DFT results

| formula | symmetry | case | method | remark | isotropic ⁶⁷Zn hyperfine coupling a [MHz] | axial ⁶⁷Zn hyperfine coupling b (A∥ = a + 2b) [MHz] |
|---|---|---|---|---|---|---|
| wurtzite OZn | P6<sub>3</sub>mc | nitrogen–copper defect pair (N<sub>O</sub>–Cu<sub>Zn</sub>), charge +2, spin 1, about Cs symmetry, nucleus: Zn with 4 O at 1.92 to 2.11 Å, 2.72 Å from the atom with the most spin, mean of 2 alike | DFT-HSE06 | the isotropic part lacks core polarization | 2.39 | 0.63 |